At the DFT (PBEsol) level, Ga₃B₃As₅N (P31m) shows a theoretical density of 5.484 g/cm³, a mean distance to the closest neighbouring atom of 1.973 Å, a length of lattice vector a of 6.118 Å, a cell parameter along the c axis of 5.887 Å, an average distance between each N atom and its closest neighbour of 1.534 Å and an average distance between each As atom and its closest neighbour of 2.116 Å.